amorphous Tm2O3 on InP; r²SCAN (remark: a learned potential made the glass; this method failed its lab check); insulator density: 8.942 g/cm^3; optical dielectric constant of the insulator: 3.737
VP(10-10) on top of CaTa₄O₁₁(10-12); r2SCAN+rVV10 (remark: this method failed a lab check: work of separation); interface separation energy: 1.00 J m-2
Rh₂Si contact to InAlP₂(110); r2SCAN with HSE06 band edges (remark: this method failed a lab check: a barrier's change between two contacts on one III–V crystal; this method failed a lab check: a barrier's change between two nitrides or other such compounds on Si or Ge); Ec − EF at the interface: 0.90 eV; EF − Ev at the interface: 1.34 eV
AlAs0.1875Sb0.8125/Al0.1875Ga0.8125Sb on InAs(001); HSE06 with spin–orbit coupling; CBO (Al₀.₁₈₇₅Ga₀.₈₁₂₅Sb − AlAs₀.₁₈₇₅Sb₀.₈₁₂₅): -0.173 eV; VBO (AlAs₀.₁₈₇₅Sb₀.₈₁₂₅ − Al₀.₁₈₇₅Ga₀.₈₁₂₅Sb): -0.488 eV; calculated Eg(AlAs₀.₁₈₇₅Sb₀.₈₁₂₅): 1.472 eV; calculated Eg(Al₀.₁₈₇₅Ga₀.₈₁₂₅Sb): 0.810 eV